[r2SCAN] CsCo4S4I (No. 65): heat of formation = -0.6 eV/atom
[r2SCAN] LiEu2In (No. 225): maximum magnetic moment on an individual atom = 6.97 Bohr magnetons, μ_0M = 0.00 T, modulus of the electron spin polarization P(E_F) = 0.0 %, ferromagnetic stabilization energy relative to the lowest competing magnetic order = -36.4 meV per magnetic atom